DFT results

r2SCAN+rVV10 gives a neutral H vacancy defect (Vac_H) in tetragonal SrBeAsH (space group P4/nmm, No. 129) (32-atom cell, from the pure elements) (remark: doubtful: it includes the strain energy of another functional's geometry) a formation energy of 1.62 eV. r2SCAN meta-GGA gives a neutral In vacancy defect (Vac_In) (next to 3 As and 1 Sb) in orthorhombic In4As3Sb (space group Pmm2, No. 25) (32-atom cell, from the pure elements) (remark: doubtful: the k-mesh, or the interpolation on it, may be too coarse) a formation energy of 3.15 eV. DFT (PBEsol) predicts that a neutral Si vacancy defect (Vac_Si) (site 1 of 2) in trigonal Nb3WSi2C6 (space group P3m1, No. 156) (36-atom cell, from the pure elements) has a formation energy of 4.31 eV. vdW-DF3-opt1 predicts that a neutral S vacancy defect (Vac_S) (site 4 of 4) in monoclinic PbSnS2 (space group C2/m, No. 12) (48-atom cell, from the pure elements) (remark: doubtful: it includes the strain energy of another functional's geometry) has a formation energy of 2.58 eV. r2SCAN meta-GGA predicts that a neutral Rh-on-Pt antisite in Rh5Pt (space group P-62m) (36-atom cell, Rh-rich) has a formation energy of 0.26 eV. r2SCAN+D3(BJ) predicts that a neutral In vacancy (site 4 of 6) in In2NP (space group P3m1) (36-atom cell, from the pure elements) has a formation energy of 4.66 eV. r2SCAN+D3(BJ)-ATM predicts that neutral Ti on the Ru site (Ti_Ru) in orthorhombic Ti2Ru (space group Cmcm, No. 63) (36-atom cell, Ti-rich) has a formation energy of 0.50 eV. rMS-RPBEl gives a neutral C interstitial (C_i) in cubic K2NbRuO6 (space group Fm-3m, No. 225) (30-atom cell, from the pure elements) (remark: doubtful: it includes the strain energy of another functional's geometry) a formation energy of 3.06 eV. SevenNet-0 (machine-learned potential) predicts that a neutral Al vacancy defect (Vac_Al) in monoclinic Zr4AlGe7 (space group C2, No. 5) (48-atom cell, from the pure elements) has a formation energy of 0.94 eV. r2SCAN+D3(BJ) predicts that a neutral S vacancy defect (Vac_S) (site 3 of 6) in rhombohedral Cd5Zn2S6Se (space group R3m, No. 160) (42-atom cell, from the pure elements) has a formation energy of 2.98 eV. mBEEF predicts that a neutral O interstitial (O_i) in trigonal FrCu3S2 (space group P-3m1, No. 164) (36-atom cell, from the pure elements) (remark: doubtful: it includes the strain energy of another functional's geometry) has a formation energy of -0.08 eV. SevenNet-l3i5 (machine-learned potential) gives neutral P on the Al site (P_Al) (site 1 of 6) in trigonal Al6P3AsSb2 (space group P3m1, No. 156) (48-atom cell, from the pure elements) a formation energy of 0.96 eV.